Simulation summary

NEVPT2 run on cubic TeZn finished: Co²⁺ ⁴A_2 → ⁴T_1(F) transition energy = 0.739 eV, E(⁴T_1(P)) of Co²⁺ = 2.29 eV
NEVPT2 run on CdGe₂P₄Zn (I4̄) finished: Co²⁺ ⁴A_2 → ⁴T_1(F) transition energy = 1.105 eV, E(⁴T_1(P)) of Co²⁺ = 2.48 eV
NEVPT2 run on Cd₂MgSe₄Zn (I4̄) finished: Co²⁺ ⁴A_2 → ⁴T_1(F) transition energy = 0.695 eV, E(⁴T_1(P)) of Co²⁺ = 2.26 eV
NEVPT2 run on Cd₂HgS₂Se (Imm2) finished: Co²⁺ ⁴A_2 → ⁴T_1(F) transition energy = 0.702 eV, E(⁴T_1(P)) of Co²⁺ = 2.27 eV